DFT results

Calculations on Al4As2PSb (space group Cm) with DFT (PBE) yield a vL (polycrystal) of 5.730 km s⁻¹, a shear sound speed (polycrystalline) of 3.287 km s⁻¹ and a Debye characteristic temperature from elastic data of 375.2 K.
Calculations on WFeCu2Sb2 (space group P4mm) (+1.5% uniaxial strain along [110]) with DFT (PBEsol) yield a lattice parameter along the a axis of 3.642 Å, a lattice constant c of 7.234 Å, a calculated density of 10.56 g cm⁻³, a mean nearest-neighbour (NN) spacing of 2.563 Å, a minimum distance from Cu to its nearest neighbors of 2.494 Å and a d_max from Cu to its first coordination shell of 2.610 Å.
With DFT (PBEsol), we obtain for Ge2MoSi2W (space group P4mm) an atomic volume of 14.1 Å^3/atom.
With DFT (PBE), we obtain for rock-salt CsBr (space group Fm-3m) an atomic volume of 50.5 Å^3/atom.
Calculations on AuPt (space group P4/mmm) with DFT (PBE) (remark: doubtful) yield an average DOS within approximately ±0.4 eV of the Fermi level of 0.797 states/eV per atom.
Calculations on magnetite (ferroferric oxide) (space group Fd-3m) (with the lattice vectors of Ga3O4) with DFT (r2SCAN) yield an average DOS within approximately ±0.4 eV of the Fermi level of 0.440 states/eV per atom, an electron spin polarization in an energy window around EF of -99.86 % and a max. atomic spin moment ms of 3.847 μB. In experiments on unstrained Fe3O4 (Fd-3m), the ordered moment is 3.7 μB (powder, for Fe, 298 K, B (octahedral) site, room temperature uncertain).
With optB86b-vdW, we obtain for CSiTi2 (space group R-3m) (remark: doubtful: it includes the strain energy of another functional's geometry) a ΔEf of -0.79 eV/atom.
Calculations on a two-dimensional structure of Bi2Sb4Se6Te3 (biaxial in-plane strain ε = +1.2%) with PBE+D3(BJ) yield a calculated minimum direct energy gap of 0.953 eV.